First-principles data

compound & case & method & remark & lower transverse-mode frequency of phosphorus in the rigid-lattice approximation [cm^-1] & P vib. freq. (fixed host, higher of 2 modes ⊥ to path) [cm^-1] \\
\hline
transition state for diffusion of P into the Si-terminated C54-TiSi2(111) surface & axes a < b < c, 1.5 P atoms/nm², between its most stable site on the surface and that up to 2.15 Å deep & rev-vdW-DF2 & the clean surface is partly reconstructed; the saddle leads to a state with a displaced host atom & 336 & 389 \\
transition state for P diffusion into Si/Ti-terminated Ti$_{5}$Si$_{3}$(0001) & P coverage 2.1 × 10¹⁴ cm⁻², lowest-energy adsorption site ↔ lowest-energy subsurface site no deeper than 2.15 Å & rev-vdW-DF2 & - & 313 & 499 \\